Calculated properties

ZrSi (Cmcm) (0.2 at.% excess Zr) was studied in PBEsol + dilute-defect thermodynamics (remark: the same calculation in r2SCAN missed its lab check on diffusion in compounds; a lower path may exist), where its c-axis effective activation energy for diffusion mediated by Zr vacancies at 300 °C, E_f + Em equals 7.76 eV, its apparent c-axis diffusion activation energy at 300 °C, Si antisite–vacancy complex mechanism, formation plus migration equals 13.76 eV and its Q_eff (Zr interstitial, ∥ c, 300 °C), formation plus migration equals 7.19 eV.